Calculated properties

At the BEEF-vdW level, Sn2Cd2SeS2Te (P4mm, No. 99) shows an electronic density of states near the Fermi level (within about 0.4 eV) of 0.162 states/eV per atom.
According to DFT-r2SCAN, a neutral S vacancy (next to 3 Cd and 1 Zn) in Zn2Cd3S2Te3 (Cm, No. 8) (simulation box of 30 atoms) has a mean outward relaxation of the nearest neighbours around the defect of -0.226 Å and a maximum host-atom displacement of 0.746 Å.
At the HSEsol level, the CrB-type manganese monoboride (001) surface (d_slab = 8.8 Å) shows an electronic density of states near the Fermi level (within about 0.2 eV) of 0.228 states/eV per atom, a spin polarisation in the vicinity of the Fermi level of -4.79 % and a largest on-site spin moment of 3.464 μ_B.
According to DFT-r2SCAN, Ca2MgNi2O6 (Amm2) has a formation energy per atom of -2.07 eV atom⁻¹.
According to PBEsol+DMFT, Nb substituting for Zn in zinc-blende ZnSe (F-43m) (1 in 16) has a long-time d-shell moment in the paramagnet (maximum over sites) of 2.576 μ_B and a largest instantaneous d-shell magnetic moment of 2.785 μ_B.
At the DFT-r2SCAN level, substitutional Mo (12-fold site) in W (tungsten) (Pm-3n, No. 223) (1 out of 32) shows a unit-cell parameter a of 5.053 Å, an average of the 12 shortest interatomic distances from the doping site of 2.825 Å and a volume change per atom of -0.052 %.
According to SG4, substitutional Hf on the Zr site in TaZr3Y3N8 (R-3m, No. 166) (1 out of 12) (remark: doubtful: it includes the strain energy of another functional's geometry) has an energy of substitution of -0.19 eV.
At the MACE-MPA-0 (machine-learned potential) level, substitutional Ni on the Pd site in PdVNb6 (I4/mmm, No. 139) (1 out of 4) shows an energy of substitution of 0.33 eV.
According to DFT-r2SCAN, Nb5Te4 (I4/m, No. 87) has an electronic density of states near the Fermi level (within about 0.4 eV) of 0.591 states/eV per atom.
According to DFT-r2SCAN, GaCu8Y3 (Cm, No. 8) has a unit-cell parameter a of 8.853 Å, a b of 5.114 Å and a lattice constant c of 8.899 Å.
According to DFT-r2SCAN, substitutional Pd on the Pt site in Pt2YGe (P6_3/mmc, No. 194) (1 out of 16) has a unit-cell parameter a of 4.341 Å, a lattice constant c of 9.126 Å, an average of the 11 shortest interatomic distances from the doping site of 2.866 Å and a volume change per atom of 0.006 %.
At the PET-MAD-S 1.6 (machine-learned potential) level, substitutional Zr on the Sc site (12-fold site) in Al2Zn9Sc3 (C2/m, No. 12) (1 out of 6) shows an energy of substitution of 0.16 eV.
According to DFT-HSE06, GaSrBa2O (P4/mmm, No. 123) has a mean atomic volume of 30.6 Å³/atom.
At the WC level, YCaTeSe (R3m, No. 160) (remark: doubtful: it includes the strain energy of another functional's geometry) shows a formation energy per atom of -1.72 eV atom⁻¹.
At the GAM level, Pt4NiCo3Fe4 (Imm2, No. 44) (remark: doubtful: it includes the strain energy of another functional's geometry) shows a formation energy per atom of -0.12 eV atom⁻¹.
At the r2SCAN+D3(BJ)-ATM level, SrPt2In2 (P21/m) shows a formation energy per atom of -0.81 eV atom⁻¹.
At the DFT-r2SCAN level, O substituting for B in RuB2 (Pmmn) (1 in 16) shows a unit-cell parameter a of 2.861 Å, a b of 4.718 Å, a lattice constant c of 4.080 Å, an average of the 3 shortest interatomic distances from the doping site of 1.654 Å and a volume change per atom of 2.186 %.
At the DFT-HSE06 level, a neutral C vacancy (site 1 of 2) in Ge2Si2C (Cm, No. 8) (simulation box of 50 atoms) shows an electronic density of states near the Fermi level (within about 0.4 eV) of 0.076 states/eV per atom.
According to rVV10, a sheet of HfTiV2Se8 (C2/m) (1 layer) has an electronic density of states near the Fermi level (within about 0.2 eV) of 0.456 states/eV per atom, a spin polarisation in the vicinity of the Fermi level of 74.66 % and a largest on-site spin moment of 1.199 μ_B.
According to DFT-r2SCAN, ZnBi2O4 (C2/m) has a conduction-band effective mass of 0.52 m_0.
At the r2SCAN+rVV10 level, C substituting for N (next to 2 Si and 2 Sn) in Sn3GeSi2N8 (R3m) (1 in 16) shows an energy of substitution of 3.23 eV.
At the DFT-r2SCAN level, the Al3AgSc3Ge2 (10-10) surface (P-62m, No. 189) (d_slab = 5.8 Å) shows an electronic density of states near the Fermi level (within about 0.2 eV) of 0.239 states/eV per atom.
According to DFT-r2SCAN, the (10-10) surface of BaMnP2S8 (P-3) (10.0 Å film) has a VBM depth below vacuum of 6.10 eV.
At the DD-RSH-CAM level, Cd2Mg2S2TeSe (Pm, No. 6) shows a calculated band gap E_g of 2.51 eV.